At the HISS level, the (10-11) face of rhombohedral Fe2Sb3 [R-3c] (5.2 Å thin film) (remark: doubtful) shows a work function Φ of 4.78 eV.
At the r2SCAN level, a neutral missing zinc atom (site 2 of 4) in monoclinic Cd2S3Se3Zn4 [Pm] (calculated in a cell of 24 atoms) shows an average outward movement of the atoms coordinating the defect site of -0.053 Å and a largest displacement magnitude among host-lattice atoms of 0.188 Å.
According to HSEsol, the (110) face of triclinic FeN4 [P-1] (5.3 Å thin film) has a net magnetization of 0.53 μB per atom.
At the PBEsol level, a neutral missing germanium atom in trigonal AcBeGeH [P3m1] (36-atom simulation cell, with respect to the elemental phases) shows a ΔE_f of 3.55 eV.
According to HSE12, a hafnium-on-zirconium substitution (next to 6 Te) in a sheet of SeTe3Zr2 (1 in every 12 substituted) has a computed widest band gap in the vicinity of the Fermi level of 0.395 eV and a computed ε(lowest unoccupied) − ε(highest occupied) of 0.395 eV.
According to HSE12s, a silicon-on-platinum substitution in Cr3Si-type Nb3Pt (1 in every 8 substituted) has an electronic density of states near the Fermi level (within about 0.4 eV) of 0.702 states/eV per atom.
At the HSE06 level, a zirconium-on-titanium substitution (next to 8 Al, 1 Ta and 3 Ti) in orthorhombic Al6TaTi5 [Cmmm] (1 in every 15 substituted) shows a ΔE_sub of 0.10 eV.
According to BEEF-vdW, the (010) face of orthorhombic GeO8Ti2Zr [Cmm2] (9.9 Å thin film) has an E_vac − E_CBM of 6.14 eV.
At the PBEsol level, Hf6Ta4Ga5Ge [Amm2] (far pair) shows an electronic density of states near the Fermi level (within about 0.4 eV) of 0.455 states/eV per atom and a pair binding energy (negative = bound) of 0.009 eV.
According to rVV10, a two-dimensional crystal of orthorhombic Cl2MoO2 [Pmc21] (number of layers: 1) has an E_vac − E_CBM of 6.03 eV.
At the r2SCAN level, the (110) face of tetragonal Al3FeSc4 [P4/mmm] (11.3 Å thin film) (remark: doubtful: it includes the strain energy of another functional's geometry) shows a surface formation energy of 1.66 J/m^2.
According to PBEsol, cubic Mn4ScTi [F-43m] has an electronic density of states near the Fermi level (within about 0.4 eV) of 1.219 states/eV per atom, a degree of spin polarisation around E_F of 18.11 % and a highest spin moment of any atom of 0.425 Bohr magnetons.
At the HSE06 level, a neutral missing lanthanum atom in tetragonal AgCaLaMg [P4mm] (calculated in a cell of 32 atoms) shows an electronic density of states near the Fermi level (within about 0.4 eV) of 0.657 states/eV per atom.
At the MACE-MPA-0+D3(BJ) (machine-learned potential) level, ZnGa2Se4 [Fd-3m] shows an enthalpy of formation of -0.54 eV per atom.
According to r2SCAN, a (110) thin film of CoRh (around 9 Å thick, {100} surface in the parent cubic setting, substitutional Al on the outermost Co sites) has an electronic density of states near the Fermi level (within about 0.2 eV) of 0.759 states/eV per atom, a degree of spin polarisation around E_F of -58.45 % and a highest spin moment of any atom of 2.133 Bohr magnetons.
According to PBEsol, the (100) surface of BaZnOS [Pca21] (12.5 Å film) has a computed energy gap of 1.92 eV. When bulk BaZnOS (orthorhombic) is measured, the band gap is 3.9 eV.
At the r2SCAN+D3(BJ)-ATM level, the (001) face of monoclinic In3Pd2Sr2 [C2/m] (7.0 Å thin film) shows a work function Φ of 4.06 eV.
According to BLYP, a neutral missing tungsten atom (11-fold site) in orthorhombic BW3 [Cmcm] (B-rich limit, 24-atom supercell) (remark: doubtful: it includes the strain energy of another functional's geometry) has a ΔE_f of 1.43 eV.
At the EV93 level, the (100) surface of GaAlN2 [Pna21] (8.2 Å film) shows an E_vac − E_CBM of 2.85 eV.
At the PBEsol level, a nickel-on-copper substitution in tetragonal CuHfPt6 [P4/mmm] (1 in every 4 substituted) (remark: doubtful) shows a net spin magnetisation per cell of 0.964 Bohr magnetons.
According to PBEsol, a neutral missing zirconium atom in monoclinic Co2Hf2In5Zr2 [P2/m] (calculated in a cell of 33 atoms) has an electronic density of states near the Fermi level (within about 0.4 eV) of 0.595 states/eV per atom.
At the HSEsol level, Bi substituting for W in WP2 [Cmc21] (1 in 12) shows an electronic density of states near the Fermi level (within about 0.4 eV) of 0.156 states/eV per atom.
At the HSE06 level, the (110) face of tetragonal N5ScZr4 [I4/m] (20.3 Å thin film) shows a work function Φ of 2.09 eV.
According to LAK, neutral antisite iridium on the tin sublattice in cubic IrMnSnTi [F-43m] (calculated in a cell of 32 atoms) (remark: doubtful: the moment doesn't fit the electron count, so bands are partly filled on this k-mesh) has a net spin magnetisation per cell of 27.18 Bohr magnetons and a highest spin moment of any atom of 3.723 Bohr magnetons.
At the HSE06+D3 level, a sheet of SnGeS2Se2 [Cm] (4 layers) shows a computed E_g (direct) of 0.583 eV.
According to HSE06, monoclinic Ge2Pt4Sr3 [C2/m] has an electronic density of states near the Fermi level (within about 0.2 eV) of 0.338 states/eV per atom.
According to vdW-DF2, a (100) film of Zr3Ga3Al (about 10 Å thick (on the ordered crystal's own axes), with In for the outermost Al) has a work function Φ of 4.15 eV.
At the HSE06 level, a chromium-on-vanadium substitution in orthorhombic O4TiV [Pca21] (Cr doping level: 25%) (remark: doubtful: the cells may differ in a second way, such as a distortion that only some of them made, so their differences needn't come from the stated change) shows a computed widest band gap in the vicinity of the Fermi level of 2.281 eV and a computed ε(lowest unoccupied) − ε(highest occupied) of 2.281 eV.
At the LDA level, a neutral missing magnesium atom in rhombohedral MgPd4Ti2Zn [R-3m] (calculated in a cell of 32 atoms) shows an electronic density of states near the Fermi level (within about 0.4 eV) of 0.887 states/eV per atom.
According to PBEsol, the (10-10) surface of ScAgSn [P63mc] (7.9 Å film) has a surface formation energy of 1.43 J/m^2.
At the SOGGA level, the (10-10) face of hexagonal Hf6PSi2 [P-62m] (18.6 Å thin film) (remark: doubtful: it includes the strain energy of another functional's geometry) shows a surface formation energy of 2.52 J/m^2.
According to HSE06, the (100) face of tetragonal BiLa2N [P4/nmm] (4.8 Å thin film) has an E_vac − E_CBM of 2.25 eV.